Simulation summary

At the HSE06 + spin-orbit coupling level, positive charge carriers (holes) in As₂MgO₈Zn₂ (P2₁/c, no. 14) shows a highest power factor over relaxation time (300 K) of 17 ×10¹⁰ W/(m K² s), a highest power factor over relaxation time (600 K) of 18 ×10¹⁰ W/(m K² s) and a highest power factor over relaxation time (900 K) of 17 ×10¹⁰ W/(m K² s).

According to r2SCAN + spin-orbit coupling, electrons in Nb2C (P-3m1) (remark: The undoped crystal's own electrons and holes change the coefficient by 10 μV/K or more up to 10²¹ per cm³ at 300 K, up to 10²¹ at 600 K and up to 10²¹ at 900 K, and the second set's often at heavier doping and lower temperature too. Those values hang on the overlap, and on giving electrons and holes the same relaxation time. r2SCAN can close a real gap. HSE06 gives these bands no gap) has a highest power factor over relaxation time (300 K) of 13 ×10¹⁰ W/(m K² s), a highest power factor over relaxation time (600 K) of 38 ×10¹⁰ W/(m K² s) and a highest power factor over relaxation time (900 K) of 54 ×10¹⁰ W/(m K² s).